DFT results

- FeNi3B2 (space group #42): PBEsol mean separation ⟨d⟩ between nickel and its 15 closest neighbors 2.451 angstrom
- Fe3NiB2 (space group Fmm2): PBEsol mean separation ⟨d⟩ between nickel and its 15 closest neighbors 2.465 angstrom